DFT results

r2SCAN+rVV10 run on cubic rocksalt (B1) GaN with magnesium and zirconium substituting 4.17% and 4.17% of the cations, respectively, zero pressure, one Ga44Mg2Zr2N48 SQS finished: effective coordination number (ECN) of Ga = 5.9, mean bond length at Ga sites = 2.109 angstrom, effective coordination number (ECN) of Zr = 6.0, mean bond length at Zr sites = 2.183 angstrom, effective coordination number (ECN) of Mg = 6.0, mean bond length at Mg sites = 2.190 angstrom
r2SCAN+rVV10 run on H2 adsorbed on bare NiAl(110), coverage 1.08 per nm², intact finished: surface deformation energy = 0.19 eV, E_def(adsorbate) = 0.23 eV, interaction energy between the distorted adsorbate and distorted surface = -0.50 eV, nonlocal vdW term of the adsorption energy = -0.06 eV, ΔZPVE upon adsorption = 0.10 eV, maximum harmonic frequency of the adsorbate = 2695 cm-1